r²SCAN gives ZrPt5Co2 [I4/mmm] (spins ferromagnetic) a formation enthalpy of -0.58 eV/atom.
r²SCAN+rVV10 gives Ta2VSnSe8 [#156] (-3% strain along the [11-20] axis, no transverse cell relaxation) a density of states within about 0.4 eV of the Fermi energy of 0.410 states/eV per atom, a spin polarization near E_F of 30.54 %, a highest spin moment of any atom of 1.445 μB, a strain energy E_s of 8.290 meV/atom and a stress along the uniaxial loading direction (positive for tension) of -4.112 GPa.
MACE-MPA-0 (machine-learned potential) gives Au5SnAs2 [#71] (remark: doubtful: it relaxed to a cell whose proportions differ from the given one's by over 8%) a lowest q = 0 optical phonon frequency ν_opt (minus sign if imaginary) of 21.32 cm-1.
TASK predicts that AlB4N5 [I-4m2] has a m_e* of 0.46 m_e.
DFT-LDA predicts that In3GaS4Te2 [#8] has a density of states within about 0.2 eV of the Fermi energy of 0.101 states/eV per atom.
HSE predicts that stannic sulfide [#227] (strained +2.4% in shear between [001] and [110]) has a calculated minimum direct band gap of 2.202 eV, a reciprocal of the direction-averaged inverse hole effective mass of 0.813 m_e, a strain energy E_s of 1.585 meV/atom and a shear stress σ_s of 0.910 GPa. As measured, unstrained SnS2 (CdI2 type (C6), P-3m1) has a smallest direct gap of 2.88 eV (direct transition, optical absorption).
DFT-LDA gives ordered MoTe1.75Se0.25 [#8] (remark: doubtful: it includes the strain energy of another functional's geometry) a formation enthalpy of -0.34 eV/atom.
r²SCAN+rVV10 predicts that V2GaC [#194] has a volume of 11.7 Å³/atom.
GGA-PBEsol predicts that HgPbZn2Te4 [#12] has a volume of 26.0 Å³/atom.
PBE0 predicts that C17H22B10 [#2] (at 0.5 GPa) has a calculated band gap of 3.39 eV.
r²SCAN predicts that Hf4C2AsS [P-6m2] has a lattice parameter a of 3.401 Å, a cell parameter along the c axis of 12.19 Å, a volumetric mass density of 11.49 g/cm³, a mean NN distance of 2.399 Å, a minimum distance from C to its nearest neighbors of 2.293 Å and a maximum distance from C to its first-shell neighbors of 2.319 Å.
MACE-MPA-0 (machine-learned potential) predicts that Fe6Pt5Ni [#71] has a volume of 13.7 Å³/atom.
optB88-vdW gives C18H12N4 [#2] (remark: doubtful) a reciprocal of the direction-averaged inverse hole effective mass of 0.783 m_e.
DFT-LDA gives antimony(V) chloride [#14] (remark: without LO-TO splitting) a highest-frequency Γ mode without LO–TO splitting of 367 cm-1.
GGA-PBEsol predicts that Pb3GeO8 [#3] (biaxially strained by -4.5% in the (001) plane) has a volume of 12.0 Å³/atom.
HSE06+D3(BJ) gives C4Cl6 [C2/m] a volume of 25.4 Å³/atom.